Calculated properties

Crystal; Symmetry; System; Theory; Remark; Result
cubic Y2O3; Ia-3; point defect Fe_Y, charge -1, spin 2, on the Y site with 6 O at a mean 2.28 Å, about Ci symmetry, nucleus: O with 1 Fe at 2.23 Å and 3 Y at 2.24 to 2.30 Å, 2.23 Å from the atom with the most spin, mean of 2 alike; HSE06; -; "isotropic hyperfine parameter a for ¹⁷O -6.97 MHz; ¹⁷O anisotropic HFCC A_aniso (A∥ = A_iso + 2A_aniso) -1.26 MHz; ¹⁷O quadrupole coupling constant -1.82 MHz; quadrupole asymmetry parameter 0.11; ∫(ρ↑ − ρ↓) dV over the atom's Voronoi cell 0.042 electrons; local s-channel spin population (PAW-sphere projection) 0.003 electrons"
corundum (Al2O3); -; Mg_Al–Si_Al complex, charge -1, spin 1/2, about C1 symmetry, nucleus: O with 1 Si at 1.74 Å and 3 Al at 1.87 to 2.12 Å, 1.74 Å from the atom with the most spin; r2SCAN on HSE06 geometries; "this charge is never the stable one; in a test radical the isotropic part was over 25% off the all-electron value"; "isotropic hyperfine parameter a for ¹⁷O -104 MHz; ¹⁷O anisotropic HFCC A_aniso (A∥ = A_iso + 2A_aniso) -7.94 MHz"
monoclinic ZrO2; -; Mg_Zr–V_O complex, charge +1, spin 1/2, on the O site with 3 Zr at a mean 2.09 Å, about C1 symmetry, nucleus: O with 1 Mg at 2.19 Å and 2 Zr at 2.21 to 2.31 Å, with the most spin; r2SCAN on HSE06 geometries; "this charge is never the stable one; in a test radical the isotropic part was over 25% off the all-electron value"; "isotropic hyperfine parameter a for ¹⁷O -89.8 MHz; ¹⁷O anisotropic HFCC A_aniso (A∥ = A_iso + 2A_aniso) -115 MHz"
α-quartz SiO2; -; point defect Re_Si, charge +2, spin 1/2, about C2 symmetry, nucleus: O with 1 Si at 1.72 Å and 1 Re at 1.77 Å, 1.77 Å from the atom with the most spin, mean of 2 alike; PBEsol on HSE06 geometries; -; "isotropic hyperfine parameter a for ¹⁷O -1.16 MHz; ¹⁷O anisotropic HFCC A_aniso (A∥ = A_iso + 2A_aniso) -12.6 MHz; ¹⁷O quadrupole coupling constant -3.79 MHz; ∫(ρ↑ − ρ↓) dV over the atom's Voronoi cell 0.074 electrons"
argutite (GeO2); -; point defect Tc_Ge, charge 0, spin 3/2, about D2h symmetry, nucleus: O with 3 Ge at 1.87 to 1.92 Å, 3.46 Å from the atom with the most spin, mean of 4 alike; DD-PBE0 on HSE06 geometries; -; "isotropic hyperfine parameter a for ¹⁷O -1.81 MHz; ¹⁷O anisotropic HFCC A_aniso (A∥ = A_iso + 2A_aniso) -0.30 MHz; ¹⁷O quadrupole coupling constant 8.05 MHz; ∫(ρ↑ − ρ↓) dV over the atom's Voronoi cell 0.005 electrons"
magnesium oxide MgO; -; Na_Mg–V_O complex, charge 0, spin 1/2, about C4v symmetry, nucleus: O with 6 Mg at 2.09 to 2.11 Å, 4.66 Å from the atom with the most spin, mean of 4 alike; HSE06; -; "isotropic hyperfine parameter a for ¹⁷O -1.26 MHz; ¹⁷O anisotropic HFCC A_aniso (A∥ = A_iso + 2A_aniso) -0.14 MHz; ¹⁷O quadrupole coupling constant -0.04 MHz; ∫(ρ↑ − ρ↓) dV over the atom's Voronoi cell 0.001 electrons"
ZrSiO4; I41/amd; La_Zr–N_O complex, charge 0, spin 1, about Cs symmetry, nucleus: O with 1 Si at 1.63 Å and 2 Zr at 2.15 to 2.30 Å, 2.59 Å from the atom with the most spin, mean of 2 alike; HSE06; the ground state is unsure; "isotropic hyperfine parameter a for ¹⁷O -8.69 MHz; ¹⁷O anisotropic HFCC A_aniso (A∥ = A_iso + 2A_aniso) -6.04 MHz; ¹⁷O quadrupole coupling constant -2.42 MHz; quadrupole asymmetry parameter 0.71; ∫(ρ↑ − ρ↓) dV over the atom's Voronoi cell 0.065 electrons; local s-channel spin population (PAW-sphere projection) 0.003 electrons"
bixbyite In2O3; Ia-3; Ir on In's site, charge +1, spin 1/2, on the In site with 6 O at a mean 2.18 Å, about Ci symmetry, nucleus: O with 1 Ir at 2.01 Å and 3 In at 2.21 to 2.29 Å, 2.01 Å from the atom with the most spin, mean of 2 alike; DD-PBE0 on HSE06 geometries; -; "isotropic hyperfine parameter a for ¹⁷O -2.26 MHz; ¹⁷O anisotropic HFCC A_aniso (A∥ = A_iso + 2A_aniso) -7.30 MHz; ¹⁷O quadrupole coupling constant -4.24 MHz; ∫(ρ↑ − ρ↓) dV over the atom's Voronoi cell 0.043 electrons"
beta-gallium sesquioxide; -; technetium dopant on a gallium site, charge +3, spin 1/2, on the Ga site with 4 O at a mean 1.84 Å, about Cs symmetry, nucleus: O with 1 Tc at 1.73 Å and 2 Ga at 2.19 to 2.20 Å, 1.73 Å from the atom with the most spin; HSE06; -; "isotropic hyperfine parameter a for ¹⁷O -7.62 MHz; ¹⁷O anisotropic HFCC A_aniso (A∥ = A_iso + 2A_aniso) -16.2 MHz; ¹⁷O quadrupole coupling constant 4.36 MHz; quadrupole asymmetry parameter 0.52; ∫(ρ↑ − ρ↓) dV over the atom's Voronoi cell 0.074 electrons; local s-channel spin population (PAW-sphere projection) 0.001 electrons"
zircon-type HfSiO4; -; point defect Sc_Hf, charge 0, spin 1/2, about C1 symmetry, nucleus: O with 1 Si at 1.61 Å and 2 Hf at 2.12 to 2.26 Å, 2.63 Å from the atom with the most spin; PBEsol on HSE06 geometries; a lower, rearranged state exists; "isotropic hyperfine parameter a for ¹⁷O -1.58 MHz; ¹⁷O anisotropic HFCC A_aniso (A∥ = A_iso + 2A_aniso) -9.49 MHz; ¹⁷O quadrupole coupling constant -1.86 MHz; ∫(ρ↑ − ρ↓) dV over the atom's Voronoi cell 0.059 electrons"
hexagonal BN; -; O_N–H_i complex, at the measured lattice, charge +1, spin 1/2, about Cs symmetry, nucleus: O with 3 B at 1.47 to 1.55 Å, part of the defect, 2.21 Å from the atom with the most spin; r2SCAN on HSE06 geometries; in a test radical the isotropic part was over 25% off the all-electron value; "isotropic hyperfine parameter a for ¹⁷O -32.7 MHz; ¹⁷O anisotropic HFCC A_aniso (A∥ = A_iso + 2A_aniso) -6.78 MHz"
ordered Hf0.5Zr0.5O2; Pc; F_O–Sc_Hf complex, polar orthorhombic phase, Hf and Zr in alternate (001) planes, charge +1, spin 1/2, on the O site with 2 Hf and 1 Zr at a mean 2.11 Å, about C1 symmetry, nucleus: O with 2 Zr at 2.03 to 2.27 Å and 1 Hf at 2.12 Å, 2.56 Å from the atom with the most spin; PBEsol on HSE06 geometries; a lower, rearranged state exists; "isotropic hyperfine parameter a for ¹⁷O -9.34 MHz; ¹⁷O anisotropic HFCC A_aniso (A∥ = A_iso + 2A_aniso) -22.0 MHz; ¹⁷O quadrupole coupling constant 1.90 MHz; ∫(ρ↑ − ρ↓) dV over the atom's Voronoi cell 0.141 electrons"